Computed values

DFT (r2SCAN) run on amorphous-phase InGaZnO4, O atom (bonded to 1 In and 2 Ga; 2.71 Å from the defect) at an O vacancy holding one H (charge +1; as H on metal; the missing O was bonded to 1 In, 2 Ga and 1 Zn; nearest metals Ga at 1.9 Å, Zn at 2.1 Å, In at 2.3 Å, Ga at 2.5 Å and Ga at 2.9 Å) (remark: not checked against measurements; a learned potential made the glass; without the cell's charged background, about 0.2 eV higher per unit of positive charge; with the core hole its sign may differ) finished: initial-state O 1s binding-energy shift (relative to its element's mean in the defect-free film) = 0.18 eV, initial-state O 1s binding-energy shift (relative to the same atom without the defect) = -0.06 eV
r2SCAN+rVV10 run on bare W(110), surface W atom (bonded to 10 W, and to Ru of the adsorbate; 0.1 Å above the adsorbate-free surface's top heavy atom) beside intact adsorbed RuCp2, coverage 0.88 per nm² (remark: partly dissociated, with a bond stretched by over 18%) finished: shortest bond length W-W = 2.70 Å, longest bond length W-W = 3.33 Å, bond length W-Ru (to the adsorbate) = 2.79 Å
r2SCAN+rVV10//rev-vdW-DF2 run on the reaction CHCHCHCHCHO* + O* → CHCCHCHCHO* + OH* on Mo(110) (remark: not checked against measurements) finished: reaction energy (each species adsorbed separately) = 0.40 eV
r2SCAN+rVV10 run on initially bare Ir(111), after adsorbing 7.9 S per nm², 0.76 nm² cell finished: number of broken back bonds in the cell = 0.0
HSE06 band edges on the r2SCAN+rVV10 line-up run on a shorted capacitor of tetragonal (P4mm) KNbO3 (001) between Ir-ended IrAl(001) electrodes, 17 cation planes thick, ending in NbO2, CsCl-type IrAl strained to fit the film, abrupt single-domain model (remark: this method missed its lab check; the electrode is strained by up to 6.1%; sensitive to the k-mesh; carriers spilled into the film in r2SCAN+rVV10, so barriers and fields reflect a pinned band edge, not the interface) finished: electron barrier (interface that the polarization points away from) = 0.34 eV, electron barrier (interface that the polarization points toward) = -0.31 eV, hole barrier (interface that the polarization points away from) = 2.57 eV, hole barrier (interface that the polarization points toward) = 3.21 eV
ωB97M-V//ωB97X-D3(BJ) run on the gas-phase dissociation Ir(dmae)⁻ → Ir⁻ + dmae, dmae: 2-dimethylaminoethoxo (remark: not checked against measurements; a ground state's spin is unsure) finished: dissociation energy at 0 K = 2.53 eV
CCSD(T)//ωB97X-D3(BJ) run on gas-phase dissociative ionization e⁻ + Si(allyl)H3 → Si(allyl)H2 + H⁺ + 2 e⁻ (remark: not checked against measurements) finished: thermochemical threshold energy at 0 K = 17.63 eV
transition-state theory on optB88-vdW//r2SCAN+rVV10 run on hydroxylated m-ZrO2(-111) with 4.5 bridging OH/nm², reaction O-H* + HfCl4 → O-HfCl3* + HCl at a full inhibitor layer of trimethoxy(propyl)silane (bound by Si(nPr)(OMe)3 + H* → SiC5H13O2* + CH4O; 2.3 per nm²), less one molecule per cell,, 1.33 nm² cell, gas at 10 Pa (remark: not checked against measurements; no saddle was found; the products lie above the transition state; with estimated vibrations) finished: log10 of the net rate per site in s⁻¹, ignoring competing reactions (150 °C) = 3.3, log10 of the net rate per site in s⁻¹, ignoring competing reactions (250 °C) = 4.1, log10 of the net rate per site in s⁻¹, ignoring competing reactions (350 °C) = 4.1
DFT-LDA run on α-In2Se3-type monolayer of In2Se3 at the transition state of uniform polarization reversal, the polar form is taken with its fourfold metal below and sixfold above, doped by two symmetric gates, carriers at 300 K, atoms held fixed (remark: not checked against measurements) finished: electronic free energy relative to its polar form with 10×10¹³ holes per cm² = 58.99 meV per 5-atom cell, electronic free energy relative to its polar form with 3×10¹³ holes per cm² = 43.60 meV per 5-atom cell, electronic free energy relative to its polar form with 1×10¹³ holes per cm² = 39.76 meV per 5-atom cell, electronic free energy relative to its polar form with no carriers = 37.98 meV per 5-atom cell, electronic free energy relative to its polar form with 1×10¹³ electrons per cm² = 39.12 meV per 5-atom cell, electronic free energy relative to its polar form with 3×10¹³ electrons per cm² = 39.65 meV per 5-atom cell
RPBE on rev-vdW-DF2 geometries run on one Fe atom on defect-free freestanding single-layer 1H-NbS2 (remark: the same calculation in r2SCAN+rVV10 missed its lab check) finished: binding energy (at its deepest site, against the free atom, positive if bound) = 3.93 eV, energy relative to the free atom (at the transition state for passing through) = -1.35 eV
rev-vdW-DF2 run on the reaction CH3C(O)2CHC(C)O* → CH3C(CH)(O)O* + CCO* on Ru(10-11) (remark: not checked against measurements) finished: reaction energy (each species adsorbed separately) = -0.10 eV
LC-ωPBE-D3(BJ)/SMD//B3LYP-D4 run on aqueous cleavage of the Si-O bond of Si(OCH3)2(CH2OC(O)(CH2CH2CH3))-OCH3 by acid hydrolysis with H3O⁺, 3 further explicit waters, etchant at 1 mol/L, associative path (remark: this method missed its lab check; probably too high, as the hydronium must stay beside the bond) finished: Gibbs energy barrier at 25 °C (largest rise from the reactants or any minimum reached first) = 71.8 kJ/mol, log10 of the Eyring rate per bond in s⁻¹ (25 °C, 1 mol/L of etchant) = 0.2